Compound  Space group  Method  Calculated Eg (direct) [eV]  Calculated energy gap including spin-orbit interaction [eV]  Calculated SOC-corrected minimum direct gap [eV]
orthorhombic CsLiAc2O4  #63  HSE06  4.49  4.14  4.30